Simulation summary

compound & symmetry & method & remark & magnetic moment per atom [μB per atom] \\
\hline
wulfenite (PbMoO4) & I41/a & r2SCAN & - & 0.00 \\
TmB18C3 & No. 44 & r2SCAN & 4f moments left out & 0.00 \\